Simulation summary

- Au5InGe (P4/mmm, #123), neutral vacant In site, 28-atom cell, from the pure elements: r2SCAN+SOC (remark: doubtful: it includes the strain energy of another functional's geometry) E_f 1.1 eV
- SrIrZnO5 (C2/c, #15), neutral Sr-on-Zn antisite, 32-atom cell, from the pure elements: MACE-MPA-0 (machine-learned potential) E_f -1.3 eV
- In3P2As (P63mc), neutral P-on-As antisite, 36-atom cell, from the pure elements: GGA-PBEsol E_f -0.1 eV
- Pt5S3Se6Te (P3m1), neutral Se-on-S antisite (site 3 of 3), 45-atom cell, from the pure elements: rVV10 E_f 0.1 eV
- HfSn3S3Se5 (P3m1), neutral Sn-on-Se antisite (site 3 of 5), 36-atom cell, from the pure elements: PET-OMAD-S (machine-learned potential) (remark: doubtful: it includes the strain energy of another functional's geometry) E_f 0.3 eV
- Tl2TcCl6 (Fm-3m, #225), neutral Tl-on-Tc antisite, 36-atom cell, from the pure elements: GGA-PBEsol E_f 0.5 eV
- Rh2Pt7 (P-31m), neutral Pt vacancy (next to 10 Pt and 2 Rh), 27-atom cell, Rh-rich: r²SCAN E_f 0.7 eV
- Y2FeZnC (P4/mmm), neutral Y-on-Zn antisite, 30-atom cell, from the pure elements: r2SCAN+rVV10 (remark: doubtful: the cells may be in different spin or electronic states, so their differences needn't come from the stated change) E_f 1.9 eV
- Ti3VPdSi3 (Pm, #6), neutral vacant Pd site, 32-atom cell, from the pure elements: r2SCAN-L (remark: doubtful: it includes the strain energy of another functional's geometry) E_f 1.5 eV
- In7NP3As3 (Imm2, #44), neutral interstitial P, 28-atom cell, from the pure elements: SG4 (remark: doubtful: it includes the strain energy of another functional's geometry) E_f 2.3 eV
- In2AsSb (Pm), neutral In vacancy (site 6 of 6), 24-atom cell, from the pure elements: GGA-PBEsol E_f 2.6 eV
- Ga7P2Sb5 (Cm, #8), neutral Sb-on-P antisite (site 1 of 2), 42-atom cell, from the pure elements: r²SCAN E_f 0.1 eV